{"compound": "InBAl2As4", "space_group": "#6", "method": "PET-OMat-S+D3(BJ) (machine-learned potential)", "atomic volume [A^3/atom]": 21}
{"compound": "Er4Fe5Co3", "space_group": "#187", "method": "DFT-PBE", "atomic volume [A^3/atom]": 16}
{"compound": "Mg2CdZnO4", "space_group": "Pm", "method": "mBJ", "remark": "doubtful", "harmonic average of the effective mass of holes over crystal directions [m_0]": 1.333}
{"compound": "GeC", "space_group": "#194", "system": "starting from the P63/mmc structure", "method": "PET-MAD-S 1.6 (machine-learned potential)", "remark": "doubtful: it includes the strain energy of another functional's geometry", "E_f [eV per atom]": 0.8}
{"compound": "AlB5N6", "space_group": "Amm2", "method": "PBE+D3(BJ)", "atomic volume [A^3/atom]": 10}
{"compound": "Co2Pt2GeSi3", "space_group": "Pm", "method": "DFT-PBE", "atomic volume [A^3/atom]": 14}
{"compound": "Ti2CoCu", "space_group": "P4/mmm", "system": "-2% biaxial strain in the (100) plane", "method": "DFT-PBE", "N(E) within ~0.2 eV of EF [states/eV per atom]": 1.265, "degree of spin polarisation around EF [%]": 3.50, "maximum spin magnetic moment on a single atom [Bohr magnetons]": 0.546, "strain energy [meV per atom]": 4.055, "⟨σ∥⟩ (tension positive) [GPa]": -1.458}
{"compound": "MoVSe4", "space_group": "#187", "method": "DFT-HSE06", "maximum spin magnetic moment on a single atom [Bohr magnetons]": 1.270}